{"compound": "tetragonal strontium titanium trioxide", "system": "Mn-for-Ti substitution (Mn_Ti), charge -1, spin 2, about C1 symmetry, nucleus: Mn with 6 O at 1.92 to 2.10 Å, part of the defect and with the most spin", "method": "PBEsol on HSE06 geometries", "remark": "transition-metal guests' couplings missed their lab check; some of the distortion may be the host's own; the orbital term is left out, and may be large", "isotropic hyperfine constant a of ⁵⁵Mn [MHz]": -113, "axial hyperfine constant b(⁵⁵Mn) (A∥ = A_iso + 2b) [MHz]": 28.9}
{"compound": "α-gallium mononitride", "system": "defect pair of an As-for-N substitution and a Mn-for-Ga substitution (As_N–Mn_Ga), charge +1, spin 3/2, about Cs symmetry, nucleus: Mn with 3 N at 1.89 to 1.90 Å and 1 As at 2.28 Å, part of the defect and with the most spin", "method": "r2SCAN on HSE06 geometries", "remark": "transition-metal guests' couplings missed their lab check; the orbital term is left out, and may be large", "isotropic hyperfine constant a of ⁵⁵Mn [MHz]": -42.2, "axial hyperfine constant b(⁵⁵Mn) (A∥ = A_iso + 2b) [MHz]": -7.02}